Simulation summary

compound  symmetry  case  functional  remark  change in the relaxed work of separation per O atom (its segregation energy from the crystal to the new surface, negative if it embrittles) [eV]  relative change in the relaxed work of separation (from the pure crystal's) [%]  relaxed work of separation (both faces together) [J/m²]
TiN (titanium nitride)  No. 225  (100) cleavage through a layer of interstitial O, 2.79 O per nm² or 1 per 4 primitive cells of the plane, neutral cell, cut between atomic planes 2.12 Å apart, with Ti and N outermost on both sides  r2SCAN  not checked against measurements  -4.90  -74.1  0.764